{"compound": "the aqueous cleavage of the Si-O bond of Si(OSiH3)2(OH)-OH (a cluster model of SiO2) by H3PO4", "system": "3 further explicit waters, etchant at 1 mol/L, associative path", "method": "r²SCAN-D4/SMD//B3LYP-D4", "remark": "this method missed its lab check; in ωB97M-V/SMD it lies below a neighboring minimum, so is no barrier from that side", "Gibbs energy of the second transition state relative to the separated reactants (H transfer, 25 °C) [kJ/mol]": 45.7}
{"compound": "the aqueous cleavage of the Si-Si bond of Si(SiH3)2F-SiH3 (a cluster model of silicon) by HF", "system": "3 further explicit waters, etchant at 1 mol/L, associative path", "method": "PBE0-D3(BJ)/SMD//B3LYP-D4", "remark": "this method missed its lab check; the vibrations don't confirm a saddle", "Gibbs energy of the second transition state relative to the separated reactants (Si-Si breaks and H transfer, 25 °C) [kJ/mol]": 95.5}
{"compound": "H3PO4-mediated Si–N bond hydrolysis in Si(OH)3–N(CH3)2 (SiCN cluster model) in water", "system": "3 further explicit waters, etchant at 1 mol/L, associative path", "method": "LC-ωPBE-D3(BJ)/SMD//B3LYP-D4", "remark": "this method missed its lab check; in ωB97M-V/SMD it lies below a neighboring minimum, so is no barrier from that side", "Gibbs energy of the second transition state relative to the separated reactants (H transfer, 25 °C) [kJ/mol]": -18.8}
{"compound": "breaking of the Mo-O bond in a cluster model of MoO3, MoO2(OH)-OMoO2OH, by aqueous H2O2 along a pathway that preserves the latter's O-O bond", "system": "3 further explicit waters, etchant at 1 mol/L, a path on which the metal first binds the new group", "method": "ωB97M-V/SMD//B3LYP-D4", "remark": "this method missed its lab check; in ωB97M-V/SMD it lies below a neighboring minimum, so is no barrier from that side; includes the metal's uptake of water; the metal may hold too few waters; forms with a further bridge, which can be much lower, were left out", "Gibbs energy of the second transition state relative to the separated reactants (H transfer, 25 °C) [kJ/mol]": 31.0}
{"compound": "the aqueous cleavage of the Si-C bond of Si(OH)3-CH2SiH3 (a cluster model of SiC or SiCO) by HF", "system": "3 further explicit waters, etchant at 1 mol/L, dissociative path", "method": "LC-ωPBE-D3(BJ)/SMD//B3LYP-D4", "remark": "this method missed its lab check; in ωB97M-V/SMD it lies below a neighboring minimum, so is no barrier from that side", "Gibbs energy of the second transition state relative to the separated reactants (Si-C breaks and H transfer, 25 °C) [kJ/mol]": 157.5}
{"compound": "H3PO4-mediated Si–O bond hydrolysis in Si(OSiH3)(OH)2–OSiH3 (SiO2 cluster model) in water", "system": "3 further explicit waters, etchant at 1 mol/L, associative path", "method": "LC-ωPBE-D3(BJ)/SMD//B3LYP-D4", "remark": "this method missed its lab check; in ωB97M-V/SMD it lies below a neighboring minimum, so is no barrier from that side", "Gibbs energy of the second transition state relative to the separated reactants (2 H transfers, 25 °C) [kJ/mol]": 75.2, "Gibbs energy of the third transition state relative to the separated reactants (Si-O breaks and H transfer, 25 °C) [kJ/mol]": 80.1}
{"compound": "aqueous-phase reaction of the [B(OH)F2-F]⁻ anion with water to break the B-F bond", "system": "3 further explicit waters, in pure water, dissociative path", "method": "r²SCAN-D4/SMD//B3LYP-D4", "remark": "this method missed its lab check; no saddle was found, so a constrained structure stands in for it; in ωB97M-V/SMD it lies below a neighboring minimum, so is no barrier from that side", "Gibbs energy of the second transition state relative to the separated reactants (B-O forms and H transfer, 25 °C) [kJ/mol]": 72.0}
{"compound": "the aqueous cleavage of the Si-O bond of Si(OH)2F-OSiH3 (a cluster model of SiO2) by acid hydrolysis with H3O⁺", "system": "2 further explicit waters, etchant at 1 mol/L, associative path", "method": "DLPNO-CCSD(T)/CBS//B3LYP-D4 plus ωB97M-V/SMD solvation", "remark": "this method missed its lab check; in ωB97M-V/SMD it lies below a neighboring minimum, so is no barrier from that side; the vibrations don't confirm a saddle; probably too high, as the hydronium must stay beside the bond", "Gibbs energy of the second transition state relative to the separated reactants (H transfer, 25 °C) [kJ/mol]": 80.6}
{"compound": "Ge–H bond-breaking reaction of GeH(SiH3)(OH)–H, a cluster model for SiGe, with OH⁻(aq)", "system": "3 further explicit waters, etchant at 1 mol/L, associative path", "method": "ωB97M-V/SMD//B3LYP-D4", "remark": "this method missed its lab check; no saddle was found, so a constrained structure stands in for it", "Gibbs energy of the second transition state relative to the separated reactants (Ge-H breaks, 25 °C) [kJ/mol]": 99.6}
{"compound": "breaking of the silicon–silicon bond in SiH2(OH)-Si(SiH3)2GeH3 (a molecular model of SiGe) by the F⁻ ion in water", "system": "3 further explicit waters, etchant at 1 mol/L, associative path", "method": "PBE0-D3(BJ)/SMD//B3LYP-D4", "remark": "this method missed its lab check; in ωB97M-V/SMD it lies below a neighboring minimum, so is no barrier from that side; the vibrations don't confirm a saddle", "Gibbs energy of the second transition state relative to the separated reactants (Si-Si breaks, 25 °C) [kJ/mol]": 30.2}
{"compound": "the aqueous cleavage of the Si-Cl bond of SiH3-Cl by HF", "system": "3 further explicit waters, etchant at 1 mol/L, associative path", "method": "ωB97M-V/SMD//B3LYP-D4", "remark": "this method missed its lab check; no saddle was found, so a constrained structure stands in for it", "Gibbs energy of the second transition state relative to the separated reactants (Si-Cl breaks, 25 °C) [kJ/mol]": 36.1}
{"compound": "wet-etch step in which aqueous HF2⁻ breaks the Si-O bond of the SiO2 cluster model Si(OSiH3)2Cl-OSiH3", "system": "3 further explicit waters, etchant at 1 mol/L, associative path", "method": "LC-ωPBE-D3(BJ)/SMD//B3LYP-D4", "remark": "this method missed its lab check; in ωB97M-V/SMD it lies below a neighboring minimum, so is no barrier from that side", "Gibbs energy of the second transition state relative to the separated reactants (H transfer, 25 °C) [kJ/mol]": 34.1}
{"compound": "the aqueous cleavage of the Si-Cl bond of Si(OSiH3)2(OH)-Cl (a cluster model of SiO2 with leftover Cl) by HF", "system": "3 further explicit waters, etchant at 1 mol/L, associative path", "method": "r²SCAN-D4/SMD//B3LYP-D4", "remark": "this method missed its lab check; in ωB97M-V/SMD it lies below a neighboring minimum, so is no barrier from that side", "Gibbs energy of the second transition state relative to the separated reactants (Si-Cl breaks, 25 °C) [kJ/mol]": 17.4}
{"compound": "NH3-mediated Ge–Si bond hydrolysis in Ge(SiH3)(OH)2–SiH3 (SiGe cluster model) in water", "system": "3 further explicit waters, etchant at 1 mol/L, associative path", "method": "ωB97M-V/C-PCM//B3LYP-D4", "remark": "this method missed its lab check; the vibrations don't confirm a saddle", "Gibbs energy of the second transition state relative to the separated reactants (Ge-Si breaks, 25 °C) [kJ/mol]": 106.1}
{"compound": "aqueous cleavage of the In-O bond of In(OH)2(H2O)-OZn(OH)(H2O)2 (a cluster model of an oxide of In, Ga, Zn or Sn, such as IGZO or ITO) by H3PO4", "system": "3 further explicit waters, etchant at 1 mol/L, a path on which the metal first binds the new group", "method": "ωB97M-V/C-PCM//B3LYP-D4", "remark": "this method missed its lab check; in ωB97M-V/SMD it lies below a neighboring minimum, so is no barrier from that side; includes the metal's uptake of water; the metal may hold too few waters; forms with a further bridge, which can be much lower, were left out", "Gibbs energy of the second transition state relative to the separated reactants (H transfer, 25 °C) [kJ/mol]": -55.5}
{"compound": "reaction of the silicon oxynitride model cluster Si(NHSiH3)(OSiH3)(OH)-OSiH3 with H3PO4 in water to break the Si–O bond", "system": "3 further explicit waters, etchant at 1 mol/L, associative path", "method": "r²SCAN-D4/SMD//B3LYP-D4", "remark": "this method missed its lab check; in ωB97M-V/SMD it lies below a neighboring minimum, so is no barrier from that side", "Gibbs energy of the second transition state relative to the separated reactants (2 H transfers, 25 °C) [kJ/mol]": 45.5}
{"compound": "aqueous etch step in which H2O, aided by ethylenediamine (en), breaks the Si-O bond of the SiO2 model cluster Si(OSiH3)2(OH)-OSiH3", "system": "3 further explicit waters, etchant at 1 mol/L, associative path", "method": "LC-ωPBE-D3(BJ)/SMD//B3LYP-D4", "remark": "this method missed its lab check; in ωB97M-V/SMD it lies below a neighboring minimum, so is no barrier from that side", "Gibbs energy of the second transition state relative to the separated reactants (H transfer, 25 °C) [kJ/mol]": 33.3}
{"compound": "aqueous cleavage of the Si-N bond of SiF3-NHSiH3 (a cluster model of silicon nitride) by acetic acid", "system": "3 further explicit waters, etchant at 1 mol/L, associative path", "method": "LC-ωPBE-D3(BJ)/SMD//B3LYP-D4", "remark": "this method missed its lab check; in ωB97M-V/SMD it lies below a neighboring minimum, so is no barrier from that side", "Gibbs energy of the second transition state relative to the separated reactants (H transfer, 25 °C) [kJ/mol]": 10.4, "Gibbs energy of the third transition state relative to the separated reactants (H transfer, 25 °C) [kJ/mol]": 11.8}
{"compound": "Sn–O bond cleavage in Sn(OH)2F-OSn(OH)3 (a cluster model of SnO2) by HF in aqueous solution", "system": "3 further explicit waters, etchant at 1 mol/L, a path on which the metal first binds the new group", "method": "PBE0-D3(BJ)/SMD//B3LYP-D4", "remark": "this method missed its lab check; no saddle was found, so a constrained structure stands in for it; includes the metal's uptake of water; the metal may hold too few waters; forms with a further bridge, which can be much lower, were left out", "Gibbs energy of the second transition state relative to the separated reactants (Sn-O breaks, 25 °C) [kJ/mol]": -46.6}
{"compound": "the aqueous oxidation of the Si-H bond of Si(GeH3)(SiH3)2-H (a cluster model of SiGe) by HO2⁻", "system": "3 further explicit waters, etchant at 1 mol/L, multistep oxidation", "method": "ωB97M-V/SMD//B3LYP-D4", "remark": "this method missed its lab check; probably too high, as this functional overestimates saddles with a long O-O bond", "Gibbs energy of the second transition state relative to the separated reactants (H-O forms, Si-H breaks and O-O breaks, 25 °C) [kJ/mol]": 94.2}
{"compound": "the aqueous cleavage of the Si-Si bond of Si(BH3⁻)(SiH3)(OH)-SiH3 (a cluster model of silicon with boron) by OH⁻", "system": "3 further explicit waters, etchant at 1 mol/L, associative path", "method": "LC-ωPBE-D3(BJ)/SMD//B3LYP-D4", "remark": "this method missed its lab check; in ωB97M-V/SMD it lies below a neighboring minimum, so is no barrier from that side; continuum solvation is poor at so high a charge", "Gibbs energy of the second transition state relative to the separated reactants (Si-Si breaks, 25 °C) [kJ/mol]": 82.1}
{"compound": "aqueous cleavage of the Si-N bond of Si(NH2)3-NHSiH3 (a cluster model of silicon nitride) by NH2OH (by its O)", "system": "3 further explicit waters, etchant at 1 mol/L, associative path", "method": "ωB97M-V/C-PCM//B3LYP-D4", "remark": "this method missed its lab check; in ωB97M-V/SMD it lies below a neighboring minimum, so is no barrier from that side", "Gibbs energy of the second transition state relative to the separated reactants (H transfer, 25 °C) [kJ/mol]": 69.4}
{"compound": "cleavage of the Si–Ge bond by aqueous F⁻ in the SiH(OH)2-GeH3 cluster model of SiGe", "system": "3 further explicit waters, etchant at 1 mol/L, associative path", "method": "r²SCAN-D4/SMD//B3LYP-D4", "remark": "this method missed its lab check; in ωB97M-V/SMD it lies below a neighboring minimum, so is no barrier from that side", "Gibbs energy of the second transition state relative to the separated reactants (Si-Ge breaks, 25 °C) [kJ/mol]": 22.3}
{"compound": "HO2⁻-induced Si–O scission in SiF3-OSi(OH)3 (a cluster mimicking SiO2) in aqueous medium via a pathway that preserves the reagent's O–O bond", "system": "3 further explicit waters, etchant at 1 mol/L, associative path", "method": "ωB97M-V/C-PCM//B3LYP-D4", "remark": "this method missed its lab check; in ωB97M-V/SMD it lies below a neighboring minimum, so is no barrier from that side", "Gibbs energy of the second transition state relative to the separated reactants (H transfer, 25 °C) [kJ/mol]": -21.1}